Calculated properties

crystal & symmetry & system & functional & result \\
\hline
GaIrTiMg & F-43m & - & DFT (r2SCAN) & bulk modulus divided by modulus of rigidity 2.55; longitudinal elastic wave velocity (v$_l$) 5.14 km s⁻¹; sound velocity v$_T$ (shear mode) 2.61 km s⁻¹; Debye velocity 2.92 km s⁻¹; Θ$_D$ 354 K; minimum lattice contribution to the thermal conductivity 0.95 W/(m·K) \\
WMgSrBaO$_6$ & F-43m & - & DFT (r2SCAN) & elastic stiffness C11 239 GPa; elastic stiffness C12 90.8 GPa; elastic stiffness C44 97.4 GPa \\
gammaII-FeLi$_2$SiO$_4$ & - & - & hybrid DFT (HSE06) & calculated VBM–CBM gap 3.74 eV \\
RuLa & P6$_3$/mmc & - & DFT (r2SCAN) & mean La Bader volume 24.2 Å³; mean Ru Bader volume 26.8 Å³ \\
ScAgGa2 & P4/mmm & - & DFT (r2SCAN) & volume 17.5 Å3/atom \\
TaSc$_4$N$_5$ & Immm & - & DFT (r2SCAN) & unscreened Drude plasma energy 4.55 eV; smallest principal value of unscreened ħω_p 2.21 eV; lowest plasmon energy ħω_pl 2.04 eV; transparency window width above the plasmon energy 0.00 eV; plasmonic FOM (−Re ε/Im ε) at 633 nm 1.1; solar absorptivity of the opaque material 46 % \\
V$_3$InO$_9$ & C2/c & - & hybrid DFT (HSE06) & calculated VBM–CBM gap 4.20 eV \\
ordered W$_{0.5}$Mo$_{0.5}$Se$_{0.5}$S$_{1.5}$ & P3m1 & - & r²SCAN with spin–orbit coupling & spin-splitting energy ΔE (VB) 420 meV; energy separation of the spin-split conduction bands 3 meV \\
C16H24CoN2O14S2 & P-1 & - & hybrid DFT (HSE06) & calculated VBM–CBM gap 2.34 eV \\
Sc$_2$MgCBi & P4/mmm & - & DFT (r2SCAN) & dip position in the reflection spectrum 740 nm; minimum reflectance of the dip 37 % \\
Cd$_2$Ca$_2$As$_3$ & C2/m & - & DFT (r2SCAN) & formation enthalpy -0.88 eV atom⁻¹ \\
MnCo$_2$CsBr$_8$ & R-3 & - & r²SCAN+U+rVV10 & local magnetic moment on Co 2.61 μB; local magnetic moment on Mn -4.34 μB \\
Pd6Te & R-3m & - & DFT (r2SCAN) & volume 15.9 Å3/atom \\
NbVSb4 & Cm & 121Sb Mössbauer spectrum & DFT (r2SCAN) & ⟨δ⟩ relative to InSb -0.11 mm/s \\
Ag$_6$CaGe$_2$ & P4/mmm & - & DFT (r2SCAN) & shear modulus μ 25.1 GPa; modulus of elasticity in tension 68.5 GPa; lateral contraction ratio ν 0.36; ρ 8.05 g/cm3; bulk modulus B 81.4 GPa; universal anisotropy 1.0 \\
PbTlCs$_2$Br$_6$ & P2$_1$/c & - & r²SCAN+rVV10 & average Bader charge of Cs 0.87 e; average Bader charge of Tl 0.86 e; average Bader charge of Pb 1.19 e; average Bader charge of Br -0.63 e \\